unsupported AlN(100) film (NaCl structure, Fm-3m, 8 cation layers), 3 adsorbed H2O per face in a 2×2 cell (32 Å²); r2SCAN on r2SCAN+rVV10 geometries (remark: not checked against measurements); energy of the crystal that it was cut from relative to the bulk wurtzite (P63mc) phase 331.0 meV per cation